Simulation summary

Within SevenNet-0 (machine-learned potential), P_F in FPb3Sr5 (Fmmm, orthorhombic) (1 in 4) (remark: doubtful: a label or description may not fit the structure that was computed) is found to have a substitutional energy of 5.04 eV.
Lu_Y in CuO4Y2 (Cmce, orthorhombic) (1 in 8) was studied in r2SCAN+SOC (remark: doubtful: it includes the strain energy of another functional's geometry), where its substitutional energy equals 0.16 eV.
Within DFT-r2SCAN, Ti_Si in beta-molybdenum disilicide (P6222, hexagonal) (1 in 18) is found to have a substitutional energy of 0.37 eV.
Within DFT-HSE06, Te_S (site 4 of 6) in a sheet of AsS6Sb3 (1 in 18) (remark: doubtful: the cell isn't fully relaxed) is found to have a substitutional energy of 0.16 eV.
Ir_Rh (12-fold site) in CuGa4Rh3 (C2/m, monoclinic) (1 in 12) was studied in DFT-r2SCAN, where its substitutional energy equals 0.47 eV.
Within MACE-MPA-0 (machine-learned potential), Ta_Co in B2 cobalt aluminide (Pm-3m, cubic) (1 in 16) is found to have a substitutional energy of 2.44 eV.
Ga substituting for Sn in D019 Ti3Sn (P63/mmc) (1 in 6) was studied in DFT-HSE06, where its substitutional energy equals -0.07 eV.
Fe_Co (8-fold site) in Co3Ga4Mn (P4/mmm, tetragonal) (1 in 12) was studied in DFT-r2SCAN (remark: doubtful), where its substitutional energy equals 0.64 eV.
Zr_Ti in TiW7 (Im-3m, cubic) (1 in 4) was studied in r2SCAN+SOC (remark: doubtful: it includes the strain energy of another functional's geometry), where its substitutional energy equals 0.90 eV.
Ge_In in HfIn2Pd (P4/mmm, tetragonal) (1 in 16) was studied in DFT-PBEsol, where its substitutional energy equals 0.09 eV.
In_Si in AlC2Nb4Si (P-6m2, hexagonal) (1 in 4) was studied in DFT-HSE06, where its substitutional energy equals 1.30 eV.
Within DFT (LDA), Sn_Al in AlCu4Zr (F-43m, cubic) (1 in 4) (remark: doubtful: it includes the strain energy of another functional's geometry) is found to have a substitutional energy of 0.79 eV.
Within r2SCAN+rVV10+SOC, Al_Zn (site 4 of 4) in Be2SeTe5Zn4 (Cm, monoclinic) (1 in 12) (remark: doubtful: it includes the strain energy of another functional's geometry) is found to have a substitutional energy of 1.45 eV.
Cu_Al (11-fold site) in Al8Ni6Zn (R-3, rhombohedral) (1 in 16) was studied in r2SCAN+rVV10, where its substitutional energy equals 1.59 eV.
Ti_In in GeIn2O7Si (Cm, monoclinic) (1 in 6) was studied in r2SCAN+rVV10 (remark: doubtful: it includes the strain energy of another functional's geometry), where its substitutional energy equals -3.01 eV.
Zr_Ti (site 2 of 3) in Al2C2Ti3W (P3m1, trigonal) (1 in 12) was studied in r2SCAN+SOC, where its substitutional energy equals 0.49 eV.
Co_Cu in CuMn2Pd5 (I4/mmm, tetragonal) (1 in 4) was studied in DFT-r2SCAN, where its substitutional energy equals 0.37 eV.
W_Si in indium disilicate (C2/m, monoclinic) (1 in 6) was studied in DFT-PBEsol, where its substitutional energy equals 4.85 eV.
Co_Zr in OZr3 (R-3c, rhombohedral) (1 in 24) was studied in DFT-PBEsol, where its substitutional energy equals 2.10 eV.
Ni_Rh (site 1 of 2) in Al4CoRh2 (P4/mmm, tetragonal) (1 in 8) was studied in DFT-PBEsol, where its substitutional energy equals 0.81 eV.
Ge_P (site 1 of 2) in NaP2S6Sb (P21, monoclinic) (1 in 8) was studied in MACE-MPA-0 (machine-learned potential), where its substitutional energy equals 0.41 eV.
As_Si in PdSiZr (Pnma, orthorhombic) (1 in 8) was studied in DFT-PBEsol, where its substitutional energy equals 0.06 eV.
Te_P in HfP2Sc2 (P4/mbm, tetragonal) (1 in 16) was studied in DFT-r2SCAN, where its substitutional energy equals 1.67 eV.
Within DFT-PBEsol, Br_O (4-fold site) in Sr2PbO4-type cadmium stannate (1 in 16) is found to have a substitutional energy of 2.93 eV.
Zn_Si in tricopper silicide (C2/m, monoclinic) (1 in 8) was studied in DFT-PBEsol, where its substitutional energy equals -0.12 eV.
Y_Sn in CZTS (I-42m, tetragonal) (1 in 4) was studied in PET-OMAD-S (machine-learned potential), where its substitutional energy equals -2.99 eV.
Mn_Ru in Heusler GaRu2V (1 in 16) was studied in TM (remark: doubtful: it includes the strain energy of another functional's geometry), where its substitutional energy equals 0.61 eV.
Ge_Ga in TlSe-type GaInTe2 (I4/mcm, tetragonal) (1 in 8) was studied in DFT-PBEsol, where its substitutional energy equals 0.84 eV.
Within DFT-HSE06, Cl_O (4-fold site) in Cu3NiO6 (Cmmm, orthorhombic) (1 in 18) (remark: doubtful: it includes the strain energy of another functional's geometry) is found to have a substitutional energy of 0.80 eV.
W substituting for Sn in 1T-SnSe2 (P-3m1) (1 in 9) was studied in PET-OMat-S (machine-learned potential) (remark: doubtful: it includes the strain energy of another functional's geometry), where its substitutional energy equals 0.56 eV.
Within HSE06+D3(BJ), P_S (site 1 of 3) in NbS3Se5W3 (P3m1, trigonal) (1 in 9) is found to have a substitutional energy of 2.02 eV.
S_Se in CdMgSe4Zn2 (I-42m, tetragonal) (1 in 16) was studied in DFT-PBEsol, where its substitutional energy equals -0.26 eV.